First-principles data

| Crystal | Case | Theory | Remark | Result |
|---|---|---|---|---|
| α-cristobalite SiO2(101) with 4.9 single silanols per nm² | reaction Ga-O-H* + HfCl4 → Ga-O-HfCl3* + HCl (next cycle's ligand exchange; following O-H* + GaMe3 → O-GaMe2* + CH4 and then O-GaMe2* + H2O → O-GaMe(OH)* + CH4 and then O-GaMe(OH)* + H2O → O-Ga(OH)2* + CH4; the grafted Ga is bonded to one O and one OH of the surface), 1.63 nm² cell | ωB97M-V//r2SCAN+rVV10 | r2SCAN+rVV10 missed its lab check on barriers | activation energy from the adsorbed state 1.04 eV; apparent barrier referenced to separated reactants -0.80 eV; energy barrier of the reverse surface reaction, from adsorbed products 0.04 eV; overall kinetic barrier for reaction and desorption (largest cumulative climb between any state and a later one) 1.34 eV |
| Si(100)-(2×1) with Cl-Si-Si-Cl surface dimers (one Cl per dimer atom) | reaction HfCl4 → HfCl3* + Cl* (opening one of the surface's Si-Si bonds), 1.18 nm² of surface per supercell | rev-vdW-DF2//r2SCAN+rVV10 | r2SCAN+rVV10 missed its lab check on barriers; a higher saddle may lie on the way; a lower path may exist; the saddle covers only part of the step | activation barrier from the adsorbed state 2.25 eV; transition-state energy referenced to the reactants at infinite separation 1.96 eV |
| Au(111) with 3.4×10¹⁴ cm⁻² Cl adsorbed on the terrace | etch step *AuCl2 + *Cl → AuCl3(g) (the Au is an adatom, and takes Cl from the terrace), periodic surface cell, 1.16 nm² in area | RPBE//r2SCAN+rVV10 | not checked against measurements; the saddle may be that of another motion | ETS − EIS 0.75 eV; transition-state energy relative to the adsorbed products 0.10 eV; overall barrier height with desorption, max(Ej − Ei) for state j after state i 1.66 eV |
| amorphous InGaZnO4 surface with an OH density of 6.9 nm⁻² | reaction O-H* + O-Ta(NMe2)4* → (O)2Ta(NMe2)3* + HNMe2 (later ligand exchange; following O-H* + Ta(NMe2)5 → O-Ta(NMe2)4* + HNMe2; the grafted Ta is bonded to two O of the surface), slab model with a 1.16 nm² lateral cell | HSE06-D3(BJ)//r2SCAN+rVV10 | r2SCAN+rVV10 missed its lab check on barriers; a higher saddle may lie on the way; one patch of a glass that a learned potential made | energy barrier 1.04 eV; energy barrier of the reverse surface reaction, from adsorbed products 0.36 eV; overall kinetic barrier for reaction and desorption (largest cumulative climb between any state and a later one) 1.48 eV |
| amorphous TiO2 surface with an OH density of 4.1 nm⁻² | reaction AcOH → OAc* + H* (by O-H scission; AcOH = acetic acid), 1.46 nm² of surface per supercell | r2SCAN+rVV10 | this method missed its lab check on barriers; one patch of a glass that a learned potential made | activation barrier from the adsorbed state 0.19 eV; transition-state energy referenced to the reactants at infinite separation -1.16 eV |
| glassy MgSiO3 | reaction Si-O + HF → Si-F + H-O of one molecule with one Si-O bond, average of 3 typical bonds | PBE0-D3(BJ) on r2SCAN+rVV10 geometries | barely checked against measurements; a learned potential made the glass; probably about 0.2 eV too low, to judge by coupled cluster on molecules; the search is unsure in glasses with a metal; many such bonds gave no path; at some sites the attacked bond doesn't fully break; at some sites a higher saddle may lie on the way; at some sites it includes the molecule's move from another atom, where it may react more easily | activation energy relative to the molecule's lowest-energy state next to the bond 1.42 eV |
| otherwise clean Si(001)-(2×1) with rebonded SB step edges | reaction CH3* + H* → CH4(g) (recombinative desorption) at the two atoms of the upper terrace's last dimer (Si-CH3 and Ge-H), slab model with a 4.73 nm² lateral cell | RPBE//r2SCAN+rVV10 | r2SCAN+rVV10 missed its lab check on barriers; a structure isn't fully relaxed; the steps were kept buckled, though a level form with spins is lower in some methods | energy barrier 2.30 eV |
| W(110) with 3.5 F per nm² on its terrace | etch step *WF3 + *F → WF4(g) (the W is an adatom, and takes F from the terrace), 1.13 nm² cell | r2SCAN+rVV10 | not checked against measurements | reaction barrier 1.02 eV; transition-state energy relative to the adsorbed products 0.76 eV |
| amorphous Si3N4 with 4.3 NH2 and 4.3 NH per nm², carrying the product of Ru(chd)(CO)3 → Ru(chd)(CO)2* + CO | reaction Ru(chd)(CO)2* + H2 → Ru(chd)(CO)(H2)* + CO (with the co-reactant's H-H bond parted), 1.16 nm² of surface per supercell | rev-vdW-DF2//r2SCAN+rVV10 | not checked against measurements; a lower path may exist; its edge-sharing tetrahedra may be unusually reactive; one patch of a glass that a learned potential made; the slab has a lower form | activation barrier from the adsorbed state 1.89 eV; transition-state energy referenced to the reactants at infinite separation 1.71 eV |
| clean Cu(111) surface | reaction SiMe3(NHSiMe3) → hmds* + H* (by N-H scission; SiMe3(NHSiMe3) = hexamethyldisilazane), 0.88 nm² of surface per supercell | optB88-vdW//r2SCAN+rVV10 | r2SCAN+rVV10 missed its lab check on barriers; crowded by its periodic images | activation barrier from the adsorbed state 1.94 eV; transition-state energy referenced to the reactants at infinite separation 1.08 eV |
| AlN(0001), with three F for every four top Al atoms | etch step *AlF2 + HCl(g) → *AlF2-Cl + H (on 1 N) (HCl splitting its H-Cl bond), 1.00 nm² cell | ωB97M-V//r2SCAN+rVV10 | not checked against measurements; a higher saddle may lie on the way; a lower path may exist; the polar slab has an unscreened field; the saddle covers only a later part of the step | activation energy from the adsorbed state 1.40 eV; energy of the TS referenced to the separated reactants 0.31 eV |
| α-AlF3(01-12) at its fivefold site | ligand transfer F* + Sn(acac)2 → acac* + SnF(acac), which hands acac to a top Al atom (originally bonded to 5 F), 1.92 nm² cell | RPBE//r2SCAN+rVV10 | r2SCAN+rVV10 missed its lab check on barriers; a higher saddle may lie on the way; a lower path may exist; the saddle covers only a later part of the step; the saddle may be that of another motion | ETS − EIS 0.61 eV; energy of the TS referenced to the separated reactants 0.23 eV; overall barrier height with desorption, max(Ej − Ei) for state j after state i 0.61 eV |
| m-WO3(001), clean surface | ligand transfer O* + SF4 → O-SF3* + F*, which hands F to a top W atom (originally bonded to 5 O), periodic surface cell, 1.08 nm² in area | RPBE//r2SCAN+rVV10 | not checked against measurements; a higher saddle may lie on the way; a lower path may exist | activation energy from the adsorbed state 1.36 eV; energy of the TS referenced to the separated reactants 1.52 eV; Ea,rev 0.73 eV; overall activation barrier (maximum energy increase from any state to a subsequent one) 1.52 eV |
| stepped 4H-SiC(000-1) surface with bilayer steps, H-terminated except at the reaction site | reaction SiH3* + H* → SiH2* + H2(g) (elimination from an adsorbed fragment; the group's H leaves with the other site's H, and its Si atom bonds to that site) at an atom of a step's edge and a top atom bonded to it (Si-SiH3 and C-H), slab model with a 2.62 nm² lateral cell | rev-vdW-DF2//r2SCAN+rVV10 | not checked against measurements | energy barrier 3.66 eV; energy barrier of the reverse surface reaction, from adsorbed products 1.73 eV |
| amorphous HfO2 surface with an OH density of 6.7 nm⁻² | reaction HfI4 → HfI3* + I*, 1.19 nm² of surface per supercell | rev-vdW-DF2//r2SCAN+rVV10 | r2SCAN+rVV10 missed its lab check on barriers; one patch of a glass that a learned potential made | activation barrier from the adsorbed state 0.66 eV; transition-state energy referenced to the reactants at infinite separation -1.74 eV |
| hydroxylated wurtzite ZnO(0001), with 5.6 bridging OH per nm² | reaction O-H* + O-ZnEt* → (O)2Zn* + C2H6 (later ligand exchange; following O-H* + ZnEt2 → O-ZnEt* + C2H6; the grafted Zn is bonded to one O and one OH of the surface), 1.08 nm² cell | ωB97M-V//r2SCAN+rVV10 | r2SCAN+rVV10 missed its lab check on barriers; may be largely strain; the polar slab has an unscreened field | energy barrier 1.68 eV; energy barrier of the reverse surface reaction, from adsorbed products 0.88 eV |
| GaN(10-10) surface with one terminal Ga-F bond per top-layer Ga and one terminal N-H bond per top-layer N | etch step *NH + HF(g) → F (on 1 Ga) + *NH-H (HF splitting its H-F bond), simulation box with 0.99 nm² in-plane area | rev-vdW-DF2//r2SCAN+rVV10 | not checked against measurements | activation energy from the adsorbed state 1.71 eV; ΔE‡ measured from the separated reactants 1.20 eV; activation energy of the reverse reaction 0.31 eV |
| Mo(110) with 0.9×10¹⁴ cm⁻² Cl adsorbed on the terrace | etch step *Mo + *Cl → MoCl(g) (the Mo is an adatom, and takes Cl from the terrace), periodic surface cell, 1.12 nm² in area | r2SCAN+rVV10 | not checked against measurements; a higher saddle may lie on the way | reaction barrier 0.61 eV; transition-state energy relative to the adsorbed products 0.11 eV |
| a-Si2N2O with NH2, OH and NH surface densities of 1.7, 3.4 and 3.4 nm⁻² | reaction O-H* + MoCl5 → O-MoCl4* + HCl, 1.18 nm² of surface per supercell | HSE06-D3(BJ)//r2SCAN+rVV10 | r2SCAN+rVV10 missed its lab check on barriers; includes a surface proton's move; its edge-sharing tetrahedra may be unusually reactive; one patch of a glass that a learned potential made; the products lie above the transition state; the saddle may be that of another motion; the slab has a lower form | activation barrier from the adsorbed state 0.60 eV |
| uncovered (010) face of NiSi in the Pnma axis convention where b is the smallest lattice constant | etch step CH3F(g) → CH3 (on 2 Ni) + F (on 1 Si) (CH3F breaking its C-F bond), periodic surface cell, 1.13 nm² in area | rev-vdW-DF2//r2SCAN+rVV10 | not checked against measurements; the surface is metastable, as it has a lower form | activation energy from the adsorbed state 0.49 eV; energy of the TS referenced to the separated reactants 0.27 eV; Ea,rev 2.22 eV; overall activation barrier (maximum energy increase from any state to a subsequent one) 0.49 eV |
| otherwise adsorbate-free InP(001) in the 2×4 mixed-dimer structure | reaction H2(g) + CH3* → H* + CH4(g) (exchange with a surface group; the molecule's H atom bonds to the surface group's C atom, and the rest of the molecule stays on the surface) at a surface In atom, H bonded to a neighbouring P, A = 2.77 nm² per cell | r2SCAN+rVV10 | not checked against measurements | activation energy from the adsorbed state 1.81 eV; apparent barrier referenced to separated reactants 1.77 eV; energy barrier of the reverse surface reaction, from adsorbed products 2.35 eV |
| Re(0001) with 1.0 F per nm² on its terrace | etch step *ReF3 + *F → ReF4(g) (the Re is an adatom, and takes F from the terrace), 1.05 nm² cell | r2SCAN+rVV10 | not checked against measurements; a higher saddle may lie on the way | reaction barrier 0.90 eV; transition-state energy relative to the adsorbed products 0.38 eV |
| bare WC(0001), ending in W | reaction Hf(NMe2)4 → Hf(NMe2)3* + NMe2* (Hf(NMe2)4 = tetrakis(dimethylamido)hafnium), 0.88 nm² of surface per supercell | optB88-vdW//r2SCAN+rVV10 | r2SCAN+rVV10 missed its lab check on barriers; crowded by its periodic images | activation barrier from the adsorbed state 0.99 eV; transition-state energy referenced to the reactants at infinite separation -2.61 eV |
| otherwise unpassivated In0.5Ga0.5P(110) surface | reaction H* + H* → H2(g) (recombinative desorption) at two bonded surface atoms (Ga-H and P-H), slab model with a 1.36 nm² lateral cell | r2SCAN+rVV10 | this method missed its lab check on barriers; a higher saddle may lie on the way; one random arrangement of the alloy | energy barrier 1.61 eV; energy barrier of the reverse surface reaction, from adsorbed products 1.30 eV |